Calculated properties

## diamond-cubic Ge, complex formed by a substitutional Bi impurity and a monovacancy, at the measured lattice, charge 0, spin 1/2, about Cs symmetry, nucleus: Ge with 4 Ge at 2.45 to 2.46 Å, 4.18 Å from the atom with the most spin, mean of 2 alike
DFT-HSE06 results
remark: probably depends on the cell's size; sensitive to the k-mesh; rough, as it's sensitive to the k-mesh; the isotropic part lacks core polarization
isotropic ⁷³Ge hyperfine coupling a: -3.97 MHz
axial ⁷³Ge hyperfine coupling b (A∥ = a + 2b): -2.04 MHz